[transition-state theory on ωB97M-V//r2SCAN+rVV10] H-covered Si(001)-2×1, with its top two layers of Ge, reaction H* + H* → H2(g) (recombinative desorption; both atoms leave one Ge atom) with both atoms from the first of two neighbouring top atoms that aren't dimerised (GeH-H and GeH-H), 2.36 nm² cell (remark: r2SCAN+rVV10 missed its lab check on barriers): common logarithm of the reaction rate constant over the barrier (s⁻¹) at T = 400 °C = 0.6, common logarithm of the reaction rate constant over the barrier (s⁻¹) at T = 600 °C = 3.6, common logarithm of the reaction rate constant over the barrier (s⁻¹) at T = 800 °C = 5.5, common logarithm of the reaction rate constant over the barrier (s⁻¹) at T = 1000 °C = 6.8
[transition-state theory on HSE06-D3(BJ)//r2SCAN+rVV10] Si(100)-2×1 with both atoms of every dimer capped by a single H, reaction Si-H* + HfCl4 → Si-HfCl3* + HCl (ligand exchange on a hydrogen-ended surface), 1.18 nm² cell (remark: not checked against measurements; the products lie above the transition state): log10 of the rate constant in s⁻¹ from the adsorbed state at 300 °C = -0.8, log10 of the rate constant in s⁻¹ from the adsorbed state at 400 °C = 1.3
[transition-state theory on ωB97M-V//r2SCAN+rVV10] hydroxylated (101) surface of α-cristobalite SiO2, 4.9 OH nm⁻², all single silanols, reaction O-SiH2(NEt2)* → O-SiH2(NHEt)* + CH2=CH2 (alkene elimination; following O-H* + SiH2(NEt2)2 → O-SiH2(NEt2)* + HNEt2; the grafted Si is bonded to one O of the surface), 1.63 nm² cell (remark: not checked against measurements): common logarithm of the reaction rate constant over the barrier (s⁻¹) at T = 100 °C = -16.5, common logarithm of the reaction rate constant over the barrier (s⁻¹) at T = 200 °C = -10.3, common logarithm of the reaction rate constant over the barrier (s⁻¹) at T = 300 °C = -6.2, common logarithm of the reaction rate constant over the barrier (s⁻¹) at T = 400 °C = -3.4